Computed values

At the PBEsol level, GdScTe2 [R-3m] (+1.6% uniaxial strain along [1-100]) shows a lattice parameter c of 20.53 Å, a crystal density of 7.085 g/cm³, a mean nearest-neighbor separation of 2.957 Å, a minimum first-shell coordination distance d_min of Gd of 3.064 Å, a distance from gadolinium to the furthest atom in its first coordination sphere of 3.069 Å and a mean lateral strain ε_lat of -0.632 %.
According to PBE, As2Nb3P2Ta [Cm] (uniaxial strain ∥ [100]: -0.8%) has a distance from niobium to the furthest atom in its first coordination sphere of 2.624 Å and a mean lateral strain ε_lat of 0.205 %.